Simulation summary

A Se<sub>Sn</sub><sup>0</sup> center (next to 6 Se) in Hf<sub>2</sub>Sn<sub>2</sub>S<sub>3</sub>Se<sub>5</sub> (P3m1, trigonal) (36-atom cell) was studied in revTPSS, where its calculated largest energy gap near the Fermi level equals 0.489 eV and its calculated ε(lowest unoccupied) − ε(highest occupied) equals 0.489 eV. A Vac<sub>Mg</sub><sup>0</sup> center (8-fold site) in ordered Mg<sub>0.8</sub>Zn<sub>0.2</sub>Rh (P4/mmm, tetragonal) (40-atom cell) was studied in r2SCAN+SOC, where its density of states within about 0.4 eV of the Fermi energy equals 0.784 states/eV per atom. A Vac<sub>Ir</sub><sup>0</sup> center (next to 12 Ir) in Ir<sub>3</sub>Ni (P-6m2, hexagonal) (36-atom cell) was studied in HSE06, where its density of states within about 0.4 eV of the Fermi energy equals 0.870 states/eV per atom. Within PBEsol, the (11-20) facet of IrRh<sub>2</sub>Pt (R-3m, rhombohedral) (5.4 Å film) is found to have a specific surface energy of 2.91 J m-2.